Calculated properties

At the PET-OMat-S (machine-learned potential) level, orthorhombic Mn3Ni5 (space group Cmmm, No. 65) (ε = +2% along [010], all other strain components zero) shows an energy relative to the unstrained cell of 2.997 meV/atom and a uniaxial stress, positive in tension of 4.101 GPa.
At the r²SCAN level, orthorhombic Cu5AuAg2In6Sn2 (space group Fmm2, No. 42) (+2.4% equibiaxial strain in (010)) (remark: doubtful) shows an energy relative to the unstrained cell of 6.222 meV/atom.
At the MACE-MPA-0 (machine-learned potential) level, monoclinic indium oxide (space group C2/m, No. 12) ((001)-plane biaxial strain: +3%, cell clamped out of plane) shows an energy relative to the unstrained cell of 16.10 meV/atom and a mean in-plane stress, positive in tension of 4.418 GPa.
According to MACE-MPA-0 (machine-learned potential), orthorhombic La4CoBiSb (space group Amm2, No. 38) (ε = +3% along [100], all other strain components zero) has an energy relative to the unstrained cell of 6.801 meV/atom and a uniaxial stress, positive in tension of 2.276 GPa.
According to GGA-PBEsol, Cu2GeSe3 (space group Cmc21) (-1% biaxial strain in the (010) plane) has an energy relative to the unstrained cell of 1.731 meV/atom and a mean in-plane stress, positive in tension of -1.252 GPa.
At the SevenNet-l3i5 (machine-learned potential) level, orthorhombic UFeS3 (space group Cmcm, No. 63) (uniaxial strain ε = +2.4% along [001]) shows an energy relative to the unstrained cell of 3.079 meV/atom and a uniaxial stress, positive in tension of 2.400 GPa.
At the EAM (force field) level, Co2Pt2Ni (space group Imm2) (-2.25% biaxial strain in the (001) plane) shows an energy relative to the unstrained cell of 10.60 meV/atom and a mean in-plane stress, positive in tension of -6.028 GPa.
According to PET-MAD-S 1.6+D3(BJ) (machine-learned potential), C4Si (space group R3m) (-2.4% uniaxial strain along [0001]) has an energy relative to the unstrained cell of 12.91 meV/atom and a uniaxial stress, positive in tension of -23.33 GPa.
According to optB88-vdW, trigonal HfSnSe4 (space group P-3m1, No. 164) (+1% equibiaxial strain in (0001)) has an energy relative to the unstrained cell of 2.035 meV/atom and a mean in-plane stress, positive in tension of 1.211 GPa.
According to GGA-PBEsol, orthorhombic PbCd3SeTe3 (space group Pmm2, No. 25) (-0.5% equibiaxial strain in (001)) has an energy relative to the unstrained cell of 0.206 meV/atom and a mean in-plane stress, positive in tension of -0.148 GPa.
At the PET-OMat-S (machine-learned potential) level, hexagonal dichromium nitride (uniaxial strain ε = +2% along [1-100]) shows an energy relative to the unstrained cell of 2.790 meV/atom and a uniaxial stress, positive in tension of 4.580 GPa.
At the PET-MAD-S 1.6+D3(BJ) (machine-learned potential) level, tetragonal Ga5Al2Sb7 (space group I-4m2, No. 119) (uniaxial strain ε = -2.4% along [001]) shows an energy relative to the unstrained cell of 2.589 meV/atom and a uniaxial stress, positive in tension of -1.178 GPa.
According to GGA-PBEsol, monoclinic Pb2ZrSnO6 (space group Pm, No. 6) ((001)-plane biaxial strain: +1.5%, cell clamped out of plane) has an energy relative to the unstrained cell of 5.364 meV/atom and a mean in-plane stress, positive in tension of 4.315 GPa.
According to PET-OMat-S (machine-learned potential), tetragonal iron distannide (space group I4/mcm, No. 140) (-2.4% equibiaxial strain in (001)) has an energy relative to the unstrained cell of 12.98 meV/atom and a mean in-plane stress, positive in tension of -4.818 GPa.
At the PET-OMat-S (machine-learned potential) level, rhombohedral LaPdCuLi (space group R3m, No. 160) (shear strain of +3.6% between the [11-20] and [1-100] directions) shows an energy relative to the unstrained cell of 2.157 meV/atom and a shear stress of 0.939 GPa.
At the PET-OMat-S (machine-learned potential) level, AlTeS (space group P21/c) (+4.5% shear strain between [010] and [001]) shows an energy relative to the unstrained cell of 10.14 meV/atom and a shear stress of 2.993 GPa.
At the GGA-PBEsol level, orthorhombic calcium scandate (space group Pnma, No. 62) (ε = +4.5% along [010], all other strain components zero) (remark: doubtful: two programs disagree under PBEsol) shows an energy relative to the unstrained cell of 22.64 meV/atom.
According to PET-OMAD-S (machine-learned potential), rhombohedral Hg2Zn3S5 (space group R3m, No. 160) (ε = -3% along [1-100], all other strain components zero) has an energy relative to the unstrained cell of 5.766 meV/atom and a uniaxial stress, positive in tension of -2.915 GPa.
According to vdW-DF3-opt1, orthorhombic In3GaAs4 (space group Amm2, No. 38) (+4.5% equibiaxial strain in (001)) has an energy relative to the unstrained cell of 29.61 meV/atom and a mean in-plane stress, positive in tension of 3.634 GPa.
According to PET-OMAD-S (machine-learned potential), V3Mo4 (space group I4/mmm) (+0.75% biaxial strain in the (110) plane) has an energy relative to the unstrained cell of 1.351 meV/atom and a mean in-plane stress, positive in tension of 1.972 GPa.
According to PET-OMAD-S (machine-learned potential), orthorhombic Zr3Ti3C2N4 (space group Pmm2, No. 25) (ε = +2.4% along [010], all other strain components zero) has an energy relative to the unstrained cell of 9.011 meV/atom and a uniaxial stress, positive in tension of 10.57 GPa.
According to LDA, tetragonal MnPt3Ni4 (space group P4/mmm, No. 123) ((001)-plane biaxial strain: +1%, cell clamped out of plane) (remark: not the ground state) has an energy relative to the unstrained cell of 7.799 meV/atom and a mean in-plane stress, positive in tension of 4.317 GPa.
According to GGA-PBEsol, Sr2NiAuAl4 (space group Amm2) (-2% biaxial strain in the (001) plane) (remark: doubtful) has an energy relative to the unstrained cell of 8.208 meV/atom.
At the HSE06+D3 level, LaFCl2 (space group R3m) (+1.5% uniaxial strain along [1-100]) shows an energy relative to the unstrained cell of 1.236 meV/atom and a uniaxial stress, positive in tension of 1.154 GPa.